Computed values

[vdW-DF-cx] TiSnNbS₆ (space group #8), Bi dopant on a Sn site, 16.7% Bi: average DOS within approximately ±0.4 eV of the Fermi level = 0.326 states/eV per atom
[PBEsol] Ca₂LaIr (space group #62), (001) face, 9.8 Å film: nearest-neighbor distance averaged over all atoms = 2.773 Å, film thickness t from the outermost nuclear positions = 8.194 Å, minimum interatomic distance = 2.460 Å
[PBEsol] Pt₉AuCu₂ (space group #123), In dopant on an Au site, 1 in 4: average DOS within approximately ±0.4 eV of the Fermi level = 0.861 states/eV per atom
[PBEsol+U] Co2TiSnO6 (space group R3) (remark: doubtful: the run may have ended in a false, metastable or unconverged electronic or spin state): average DOS within approximately ±0.4 eV of the Fermi level = 0.271 states/eV per atom, electron spin polarization in an energy window around EF = -100 %